Calculated properties

compound & system & theory & d$_{NN}$(Mo–O) at q = +1 [angstrom] & Mo dopant offset from the lattice site at q = +1 [angstrom] \\
\hline
tausonite (strontium titanate) & Mo replacing Sr & r²SCAN & 2.01 & 0.89 \\